Task: estimate the DFT-PBEsol result for Al4C5Ta2 in C2/m.
Answer: electronic density of states near the Fermi level (within about 0.4 eV) 0.155 states/eV per atom

Task: estimate the DFT-PBEsol result for a neutral Mg vacancy in MgScAu2 in Fm-3m (64-atom cell).
Answer: electronic density of states near the Fermi level (within about 0.4 eV) 0.529 states/eV per atom

Q: What does DFT-PBEsol give for the Ni_Au defect (14-fold site) in Ag3Au3Mg2 in Immm (1 in 12)?
A: The electronic density of states near the Fermi level (within about 0.4 eV) is 0.305 states/eV per atom.

Task: estimate the SG4 result for a neutral Pd vacancy (site 2 of 2) in YPd4Zn8 in C2/m (26-atom cell).
Answer: electronic density of states near the Fermi level (within about 0.4 eV) 0.471 states/eV per atom

Q: What does DFT-HSE06 give for the V_Ir (q = 0) defect in IrO4Ti in Pmn2_1 (48-atom cell) (remark: doubtful: the average over energy may be far from the value at the Fermi level itself, and can even change the other way)?
A: The electronic density of states near the Fermi level (within about 0.4 eV) is 0.179 states/eV per atom.

Q: What does DFT (LDA) give for Pt2ScZn in P4/mmm?
A: The electronic density of states near the Fermi level (within about 0.4 eV) is 0.277 states/eV per atom.

Q: What does DFT-HSE06 give for the Pd_Ir defect in GaIr3La2 in R-3m (1 in 12)?
A: The electronic density of states near the Fermi level (within about 0.4 eV) is 0.386 states/eV per atom.

Task: estimate the HSEsol result for Co2Fe6Ni3Pd in P2/m.
Answer: electronic density of states near the Fermi level (within about 0.4 eV) 0.402 states/eV per atom, spin polarization around the Fermi energy -50.74 % and highest spin moment of any atom 3.278 μB

Q: What does DFT-PBEsol give for the Hf_Sc defect in In5PdSc in P4/mmm (1 in 4)?
A: The electronic density of states near the Fermi level (within about 0.4 eV) is 0.414 states/eV per atom.

Q: What does DFT-PBEsol give for the Rh_Si defect in dihafnium silicide (Hf2Si) in I4/mcm (1 in 8)?
A: The electronic density of states near the Fermi level (within about 0.4 eV) is 0.667 states/eV per atom.

Task: estimate the BEEF-vdW result for the Ge_Sn defect in AgAu7Sb2Sn2 in C2/m (1 in 8).
Answer: electronic density of states near the Fermi level (within about 0.4 eV) 0.373 states/eV per atom

Task: estimate the DFT-HSE06 result for the V_Pd (q = 0) defect (site 2 of 3) in InLa2Pd4Zn3 in P-4m2 (30-atom cell).
Answer: electronic density of states near the Fermi level (within about 0.4 eV) 0.495 states/eV per atom